First-principles data

zircon-type scandium vanadate by strained cells' stresses (r2SCAN) → longitudinal elastic modulus (AMSET input) 227 GPa
Lu2MoO6 (space group C2/c) by strained cells' stresses (r2SCAN) → longitudinal elastic modulus (AMSET input) 215 GPa
cotunnite-type SrH2 (space group Pnma) by strained cells' stresses (r2SCAN) → longitudinal elastic modulus (AMSET input) 75 GPa
rhombohedral ordered As₂Te₁.₅Se₁.₅ (space group R3m, rhombohedral) by strained cells' stresses (r2SCAN+D4) → longitudinal elastic modulus (AMSET input) 62 GPa
tetragonal AgCdAlTe₃ (space group I-42d, tetragonal), temperature: 600, bands: hse06, carriers: electrons, doping: 19 by strained cells' stresses (r2SCAN+rVV10) → longitudinal elastic modulus (AMSET input) 68 GPa
AgCd2AlTe4 (space group I-42m), temperature: 300, bands: hse06, carriers: electrons, doping: 19 by strained cells' stresses (r2SCAN) → longitudinal elastic modulus (AMSET input) 64 GPa
BiSb3Te6 (space group R3m), temperature: 600, bands: hse06, carriers: electrons, doping: 19 by strained cells' stresses (r2SCAN+rVV10) → longitudinal elastic modulus (AMSET input) 57 GPa
pyrochlore yttrium hafnate by strained cells' stresses (r2SCAN) → longitudinal elastic modulus (AMSET input) 320 GPa
orthorhombic Th₂Se₅ (space group Pbcn, orthorhombic) by strained cells' stresses (r2SCAN+rVV10) → longitudinal elastic modulus (AMSET input) 150 GPa
chalcopyrite CuAlSe2 (space group I-42d) by strained cells' stresses (r2SCAN) → longitudinal elastic modulus (AMSET input) 114 GPa
tetragonal CaBeSi₂As₄ (space group I-4, tetragonal) by strained cells' stresses (r2SCAN) → longitudinal elastic modulus (AMSET input) 82 GPa
LaBiSe3 (space group Cmcm) by strained cells' stresses (r2SCAN+rVV10) → longitudinal elastic modulus (AMSET input) 101 GPa
orthorhombic Y₃GaO₆ (space group Cmc2₁, orthorhombic) by strained cells' stresses (r2SCAN) → longitudinal elastic modulus (AMSET input) 241 GPa
orthorhombic zinc silicon nitride (space group Pna2₁, orthorhombic) by strained cells' stresses (r2SCAN) → longitudinal elastic modulus (AMSET input) 383 GPa
trigonal BaBi₂O₆ (space group P-31m, trigonal) by strained cells' stresses (r2SCAN+rVV10) → longitudinal elastic modulus (AMSET input) 124 GPa
tetragonal Al₂BiAs (space group I-42d, tetragonal) by strained cells' stresses (r2SCAN+rVV10) → longitudinal elastic modulus (AMSET input) 106 GPa
Lu2WO6 (space group P2/c) by strained cells' stresses (r2SCAN) → longitudinal elastic modulus (AMSET input) 294 GPa
monoclinic Sr₄SbI₅ (space group C2/m, monoclinic) by strained cells' stresses (r2SCAN+rVV10) → longitudinal elastic modulus (AMSET input) 31 GPa
tetragonal AgMg₂GaSe₄ (space group I-42m, tetragonal) by strained cells' stresses (r2SCAN) → longitudinal elastic modulus (AMSET input) 77 GPa
Cu2InAlSe2S2 (space group C2) by strained cells' stresses (r2SCAN) → longitudinal elastic modulus (AMSET input) 111 GPa
Cs2SnBr6 (space group Fm-3m) by strained cells' stresses (r2SCAN) → longitudinal elastic modulus (AMSET input) 20 GPa
tetragonal Sr₄BiAsO (space group I4mm, tetragonal) by strained cells' stresses (r2SCAN+rVV10) → longitudinal elastic modulus (AMSET input) 85 GPa
chalcopyrite zinc silicon arsenide (space group I-42d, tetragonal) by strained cells' stresses (r2SCAN) → longitudinal elastic modulus (AMSET input) 142 GPa
wolframite-type indium tantalate by strained cells' stresses (r2SCAN) → longitudinal elastic modulus (AMSET input) 291 GPa
Cu2MgGeTe4 (space group I-42m), temperature: 900, bands: hse06, carriers: holes, doping: 19 by strained cells' stresses (r2SCAN+rVV10) → longitudinal elastic modulus (AMSET input) 81 GPa
monoclinic ordered AgAlTe₀.₅S₁.₅ (space group C2, monoclinic) by strained cells' stresses (r2SCAN) → longitudinal elastic modulus (AMSET input) 85 GPa
orthorhombic BaIn₂Sb₄ (space group Pnma, orthorhombic), temperature: 600, carriers: electrons, doping: 19 by r2SCAN → longitudinal elastic modulus (AMSET input) 61 GPa
monoclinic ordered MgSnAs₁.₅P₀.₅ (space group C2, monoclinic), temperature: 900, bands: hse06, carriers: electrons, doping: 19 by strained cells' stresses (r2SCAN) → longitudinal elastic modulus (AMSET input) 90 GPa
Rb2CrO4 (space group Pnma) by strained cells' stresses (r2SCAN) → longitudinal elastic modulus (AMSET input) 47 GPa
pyrite-type MgSe₂, temperature: 600, bands: hse06, carriers: holes, doping: 19 by strained cells' stresses (r2SCAN+rVV10) → longitudinal elastic modulus (AMSET input) 104 GPa
CdZn3S4 (space group Pmn21), temperature: 600, bands: hse06, carriers: holes, doping: 19 by strained cells' stresses (r2SCAN) → longitudinal elastic modulus (AMSET input) 112 GPa
monoclinic gallium(III) sulfide (space group Cc, monoclinic) by strained cells' stresses (r2SCAN) → longitudinal elastic modulus (AMSET input) 73 GPa